La5Co4 in C2/m, No. 12 was studied in r2SCAN, where its density of states at the Fermi level equals 0.75 per eV per atom.